Calculated properties

* AlB2-type HfB2 (space group P6/mmm), Rh substituting for Hf, 1 in 8: SevenNet-l3i5 (machine-learned potential) substitutional energy 4.10 eV
* AlTa$_{2}$C MAX phase, Cu-for-Al substitution, 1 out of 8: HSE06 hybrid DFT substitutional energy 1.11 eV
* ZnAu$_{3}$ (space group P-6m2), Ag-for-Zn substitution, 1 out of 9: PET-OMAD-S (machine-learned potential) substitutional energy 0.36 eV
* Sn$_{3}$Ge$_{2}$Si$_{7}$ (space group P3m1), Pb-for-Sn substitution (site 3 of 3), 1 out of 9: WC (remark: doubtful: it includes the strain energy of another functional's geometry) substitutional energy 0.73 eV